DFT results

DFT-r2SCAN gives OsGe in P213 a max. principal κ$_L$ (300 K, BTE, r2SCAN) of 9.04 W/m·K and a fraction of bulk lattice thermal conductivity retained at a grain size of 50 nm at 300 K (r2SCAN) of 53.1 %. DFT-r2SCAN predicts that Ag$_2$CdSiS$_4$ in Pc (temperature: 300, grain: 20) has a max. principal κ$_L$ (300 K, BTE, r2SCAN) of 0.55 W/m·K, an average LTC at 300 K excluding isotope scattering, from r2SCAN Boltzmann transport calculations of 0.50 W/m·K, a four-phonon contribution to the total scattering rate of heat-carrying phonons at 300 K (BTE, r2SCAN) of 30.4 %, a phonon mean free path at which the normalized cumulative κ$_L$ reaches 0.5 (BTE with r2SCAN, T = 300 K) of 23.3 nm, a lattice thermal conductivity κ$_a$ at 300 K from r2SCAN BTE calculations of 0.47 W/m·K and a b-axis κ$_l$ at T = 300 K obtained by solving the BTE with the r²SCAN functional of 0.48 W/m·K.